DFT results

compound & case & theory & remark & intensity-weighted band centre (harmonic) [cm-1] \\
\hline
(101) surface of α-cristobalite SiO$_2$ with 4.9 Q³ silanols/nm² & band of the rock of CH3 bonded to N (mixed with the rock of CH3 bonded to C; the lower in wavenumber of 2 such; 2 modes per cell) at the reacting site before the step O-Hf(NEtMe)(OH)2* + H2O → O-Hf(OH)3* + HNEtMe (earlier: Hf(NEtMe)4 binds at O-H and loses NEtMe as HNEtMe, then H2O replaces the grafted group's NEtMe with OH, releasing HNEtMe (twice)), 1.6 nm² supercell & PBEsol & such values missed their lab check in r2SCAN+rVV10 & 1063 \\